Computed values

r2SCAN+rVV10 gives tetragonal InGaAs2 (100) [zincblende (110)] on an orthorhombic ScAlN2 (010) [wurtzite (10-10)] substrate an ideal work of separation of 1.30 J m-2, a shortest film–substrate distance of 2.19 angstrom and an interface dipole of 2.20 eV.